Within DFT-r2SCAN, Mn6CaGe6 [P6/mmm] is found to have an ε2 at 3 eV excluding the intraband (Drude) term of 14 and an ε2 at 5 eV excluding the intraband (Drude) term of 13.

Sn2InPtBa [Imm2] was studied in DFT-r2SCAN, where its ε2 at 0.5 eV excluding the intraband (Drude) term equals 63, its ε2 at 0.75 eV excluding the intraband (Drude) term equals 48, its ε2 at 1 eV excluding the intraband (Drude) term equals 30, its ε2 at 1.25 eV excluding the intraband (Drude) term equals 25, its ε2 at 1.5 eV excluding the intraband (Drude) term equals 21 and its ε2 at 2 eV excluding the intraband (Drude) term equals 17.

Fe5V [P4/mmm] was studied in DFT-r2SCAN, where its ε2 at 0.5 eV excluding the intraband (Drude) term equals 82, its ε2 at 0.75 eV excluding the intraband (Drude) term equals 48, its ε2 at 1 eV excluding the intraband (Drude) term equals 40, its ε2 at 1.25 eV excluding the intraband (Drude) term equals 32, its ε2 at 1.5 eV excluding the intraband (Drude) term equals 27 and its ε2 at 2 eV excluding the intraband (Drude) term equals 23.

Ga3Au2Ca2 [C2/m] was studied in DFT-r2SCAN, where its ε2 at 0.5 eV excluding the intraband (Drude) term equals 91, its ε2 at 0.75 eV excluding the intraband (Drude) term equals 58, its ε2 at 1 eV excluding the intraband (Drude) term equals 40, its ε2 at 1.25 eV excluding the intraband (Drude) term equals 29, its ε2 at 1.5 eV excluding the intraband (Drude) term equals 23 and its ε2 at 2 eV excluding the intraband (Drude) term equals 17.

Within r²SCAN+rVV10, La2CaTe3 [Immm] is found to have an ε2 at 3 eV excluding the intraband (Drude) term of 2.1 and an ε2 at 5 eV excluding the intraband (Drude) term of 8.7.

Sn6CaSr [P-6m2] was studied in DFT-r2SCAN, where its ε2 at 3 eV excluding the intraband (Drude) term equals 14 and its ε2 at 5 eV excluding the intraband (Drude) term equals 5.2.

LaRuGeO [P4/nmm] was studied in r²SCAN+rVV10, where its ε2 at 0.5 eV excluding the intraband (Drude) term equals 17, its ε2 at 0.75 eV excluding the intraband (Drude) term equals 13, its ε2 at 1 eV excluding the intraband (Drude) term equals 14, its ε2 at 1.25 eV excluding the intraband (Drude) term equals 8.1, its ε2 at 1.5 eV excluding the intraband (Drude) term equals 4.5 and its ε2 at 2 eV excluding the intraband (Drude) term equals 5.0.

Within DFT-r2SCAN, TiHfSc2P4 [P2/m] is found to have an ε2 at 3 eV excluding the intraband (Drude) term of 11 and an ε2 at 5 eV excluding the intraband (Drude) term of 9.7.

AgRuZrSc [P4mm] was studied in DFT-r2SCAN, where its ε2 at 0.5 eV excluding the intraband (Drude) term equals 31, its ε2 at 0.75 eV excluding the intraband (Drude) term equals 20, its ε2 at 1 eV excluding the intraband (Drude) term equals 23, its ε2 at 1.25 eV excluding the intraband (Drude) term equals 24, its ε2 at 1.5 eV excluding the intraband (Drude) term equals 23 and its ε2 at 2 eV excluding the intraband (Drude) term equals 16.

NiIr [P4/mmm] was studied in DFT-r2SCAN, where its ε2 at 0.5 eV excluding the intraband (Drude) term equals 227, its ε2 at 0.75 eV excluding the intraband (Drude) term equals 141, its ε2 at 1 eV excluding the intraband (Drude) term equals 93, its ε2 at 1.25 eV excluding the intraband (Drude) term equals 58, its ε2 at 1.5 eV excluding the intraband (Drude) term equals 41 and its ε2 at 2 eV excluding the intraband (Drude) term equals 28.

Zn2Au2Mg2Y [R-3m] was studied in DFT-r2SCAN, where its ε2 at 0.5 eV excluding the intraband (Drude) term equals 79, its ε2 at 0.75 eV excluding the intraband (Drude) term equals 70, its ε2 at 1 eV excluding the intraband (Drude) term equals 32, its ε2 at 1.25 eV excluding the intraband (Drude) term equals 20, its ε2 at 1.5 eV excluding the intraband (Drude) term equals 12 and its ε2 at 2 eV excluding the intraband (Drude) term equals 6.5.

BaLiGe2 [Pnma] was studied in DFT-r2SCAN, where its ε2 at 0.5 eV excluding the intraband (Drude) term equals 7.6, its ε2 at 0.75 eV excluding the intraband (Drude) term equals 4.9, its ε2 at 1 eV excluding the intraband (Drude) term equals 4.2, its ε2 at 1.25 eV excluding the intraband (Drude) term equals 6.7, its ε2 at 1.5 eV excluding the intraband (Drude) term equals 10 and its ε2 at 2 eV excluding the intraband (Drude) term equals 8.4.

Within r²SCAN+rVV10, K8CaSe6 [I-42m] is found to have an ε2 at 0.5 eV excluding the intraband (Drude) term of 1.1, an ε2 at 0.75 eV excluding the intraband (Drude) term of 0.39, an ε2 at 1 eV excluding the intraband (Drude) term of 0.16, an ε2 at 1.25 eV excluding the intraband (Drude) term of 0.08, an ε2 at 1.5 eV excluding the intraband (Drude) term of 0.04 and an ε2 at 2 eV excluding the intraband (Drude) term of 0.02.

Ir12Hf3Sc [P4/mmm] was studied in DFT-r2SCAN, where its ε2 at 0.5 eV excluding the intraband (Drude) term equals 60, its ε2 at 0.75 eV excluding the intraband (Drude) term equals 38, its ε2 at 1 eV excluding the intraband (Drude) term equals 36, its ε2 at 1.25 eV excluding the intraband (Drude) term equals 45, its ε2 at 1.5 eV excluding the intraband (Drude) term equals 25 and its ε2 at 2 eV excluding the intraband (Drude) term equals 23.

Within DFT-r2SCAN, RhLaCa2Ba [P4/mmm] is found to have an ε2 at 0.5 eV excluding the intraband (Drude) term of 39, an ε2 at 0.75 eV excluding the intraband (Drude) term of 31, an ε2 at 1 eV excluding the intraband (Drude) term of 27, an ε2 at 1.25 eV excluding the intraband (Drude) term of 17, an ε2 at 1.5 eV excluding the intraband (Drude) term of 17 and an ε2 at 2 eV excluding the intraband (Drude) term of 13.

Within DFT-r2SCAN, ZnPd3Hf2 [P4mm] is found to have an ε2 at 3 eV excluding the intraband (Drude) term of 13 and an ε2 at 5 eV excluding the intraband (Drude) term of 15.

Within DFT-r2SCAN, AuCu4 [I4/m] is found to have an ε2 at 3 eV excluding the intraband (Drude) term of 7.3 and an ε2 at 5 eV excluding the intraband (Drude) term of 5.8.

PtNi4Y [Cmmm] was studied in DFT-r2SCAN, where its ε2 at 3 eV excluding the intraband (Drude) term equals 13 and its ε2 at 5 eV excluding the intraband (Drude) term equals 6.0.

NbFeRuZn [I-4m2] was studied in DFT-r2SCAN, where its ε2 at 3 eV excluding the intraband (Drude) term equals 26 and its ε2 at 5 eV excluding the intraband (Drude) term equals 9.7.

Within r²SCAN+U, Mg4CuO5 [I4/mmm] is found to have an ε2 at 3 eV excluding the intraband (Drude) term of 0.36 and an ε2 at 5 eV excluding the intraband (Drude) term of 0.75.

La2Ir2Ge [C2/c] was studied in DFT-r2SCAN, where its ε2 at 3 eV excluding the intraband (Drude) term equals 18 and its ε2 at 5 eV excluding the intraband (Drude) term equals 10.

InNi2Dy2 [Cmmm] was studied in DFT-r2SCAN, where its ε2 at 3 eV excluding the intraband (Drude) term equals 12 and its ε2 at 5 eV excluding the intraband (Drude) term equals 7.1.

Y2GaAs [Cmcm] was studied in DFT-r2SCAN, where its ε2 at 0.5 eV excluding the intraband (Drude) term equals 15, its ε2 at 0.75 eV excluding the intraband (Drude) term equals 8.2, its ε2 at 1 eV excluding the intraband (Drude) term equals 11, its ε2 at 1.25 eV excluding the intraband (Drude) term equals 8.6, its ε2 at 1.5 eV excluding the intraband (Drude) term equals 9.6 and its ε2 at 2 eV excluding the intraband (Drude) term equals 13.

Mg2CeSi2 [P4/mmm] was studied in DFT-r2SCAN, where its ε2 at 0.5 eV excluding the intraband (Drude) term equals 42, its ε2 at 0.75 eV excluding the intraband (Drude) term equals 53, its ε2 at 1 eV excluding the intraband (Drude) term equals 39, its ε2 at 1.25 eV excluding the intraband (Drude) term equals 23, its ε2 at 1.5 eV excluding the intraband (Drude) term equals 23 and its ε2 at 2 eV excluding the intraband (Drude) term equals 18.

Within DFT-r2SCAN, Ir2MnTi3 [P4/mmm] is found to have an ε2 at 3 eV excluding the intraband (Drude) term of 23 and an ε2 at 5 eV excluding the intraband (Drude) term of 15.

Within DFT-r2SCAN, Hf5Mg [P-62m] is found to have an ε2 at 3 eV excluding the intraband (Drude) term of 16 and an ε2 at 5 eV excluding the intraband (Drude) term of 6.0.

Sn3Y8AsTe4 [R-3m] was studied in r²SCAN+rVV10, where its ε2 at 3 eV excluding the intraband (Drude) term equals 9.0 and its ε2 at 5 eV excluding the intraband (Drude) term equals 9.1.

Ni4TiP2 [P42/mnm] was studied in DFT-r2SCAN, where its ε2 at 3 eV excluding the intraband (Drude) term equals 14 and its ε2 at 5 eV excluding the intraband (Drude) term equals 7.3.

Hf8C5 [R-3m] was studied in DFT-r2SCAN, where its ε2 at 3 eV excluding the intraband (Drude) term equals 9.9 and its ε2 at 5 eV excluding the intraband (Drude) term equals 7.3.

Within DFT-r2SCAN, Cu3Ba2 [R-3m] is found to have an ε2 at 0.5 eV excluding the intraband (Drude) term of 48, an ε2 at 0.75 eV excluding the intraband (Drude) term of 40, an ε2 at 1 eV excluding the intraband (Drude) term of 27, an ε2 at 1.25 eV excluding the intraband (Drude) term of 18, an ε2 at 1.5 eV excluding the intraband (Drude) term of 11 and an ε2 at 2 eV excluding the intraband (Drude) term of 8.4.

InPt3 [I4/mmm] was studied in DFT-r2SCAN, where its ε2 at 3 eV excluding the intraband (Drude) term equals 14 and its ε2 at 5 eV excluding the intraband (Drude) term equals 5.8.

Ir2CaAs2 [P4/nmm] was studied in DFT-r2SCAN, where its ε2 at 3 eV excluding the intraband (Drude) term equals 9.0 and its ε2 at 5 eV excluding the intraband (Drude) term equals 7.1.